DFT results

ULa7Tl16Cl40 [Cm] | r²SCAN+rVV10 (remark: the magnetic order is undecided) | magnetization M 0.0 μB/atom
Be3Cu2B(10-11) [R-3m] | PBEsol | specific surface energy 1.8 J/m2
Ni3Sc [Pmc2_1] | r2SCAN (remark: the magnetic order is undecided) | magnetization M 0.2 μB/atom
CuTlO2 [Cmcm] | r²SCAN+rVV10 | bulk modulus B0 43 GPa
GaZn3Ir4(110) [Im-3m] | RPBE | E_ads(H) from RPBE -0.55 eV | ΔE_ads(OH) at the RPBE level 0.47 eV | energy of adsorption of H minus that of OH using the Hammer–Hansen–Nørskov revised PBE (RPBE) functional -1.02 eV
PtPd2As [Pnma] | r2SCAN | formation energy per atom -0.3 eV atom⁻¹
Al4GaNiCoZr [I4mm] | r2SCAN | bulk modulus B0 129 GPa
chalcopyrite-ordered GaSb0.5As0.5 | G0W0 with spin-orbit coupling | calculated Eg 0.9 eV [experimental value: GaSb0.5As0.5 (alloy, F-43m): band gap = 0.81 eV]
GaCo4Fe7(122) [P-1] | r2SCAN | work function Φ 4.8 eV
WTeSe [C2/m] | rev-vdW-DF2 | calculated Eg 0.0 eV
AlZnMgCuS4 [I-4] | r2SCAN | ρ_calc 3.25 g/cm³ | energy above the convex hull of competing phases 17 meV atom⁻¹ | cohesion energy 3.94 eV atom⁻¹
NiAs-type magnesium telluride(20-23) [P6_3/mmc] | r²SCAN+rVV10 | specific surface energy 0.6 J/m2